DFT results

Within HSE06, HgCu₂SiTe₄ (Pmn2₁) is found to have a computed VBM–CBM gap of 0.95 eV.